Calculated properties

Calculations on F interstitial in amorphous Ga-Zn-O (Ga:Zn = 2:1) (charge state -1, F⁻ ion bound to one Ga at 1.92 Å and one Zn at 2.10 Å) with r2SCAN (remark: a learned potential made the glass) yield an ω_max of the defect (harmonic, host fixed) of 387 cm^-1 and a q_Bader of that F of -0.79 e. With LAK on r²SCAN geometries, we obtain for an O atom (bonded to 1 In, 1 Ga and 1 Zn; 3.34 Å from the defect) at interstitial H (charge +1; as a hydroxyl; nearest metals Zn at 2.6 Å, Zn at 2.6 Å and In at 3.1 Å) in low-density a-InGaZnO4 (ρ = 4.75 g/cm³) (remark: such values missed their lab check; a learned potential made the glass) a ¹⁷O quadrupole coupling constant (C_Q) of 3.83 MHz. With RPBE//r²SCAN+rVV10, we obtain for the reaction B2H6(g) → BH3* + BH3(g) (dissociative adsorption) at two neighbouring atoms of a step's edge (bare Si and bare Si) on otherwise H-terminated Si(001)-(2×1) with nonrebonded SB steps (lateral cell area of 4.73 nm²) (remark: r2SCAN+rVV10 missed its lab check on barriers; a spin crossing wasn't calculated; no saddle was found) an activation barrier relative to the adsorbed state of 0.96 eV and an overall energy barrier including desorption (largest rise from any state to a later one) of 1.12 eV. Calculations on the (01-12) twin boundary in corundum Al2O3 with PBEsol (remark: not checked against measurements) yield a work of separation of 3.02 J m⁻².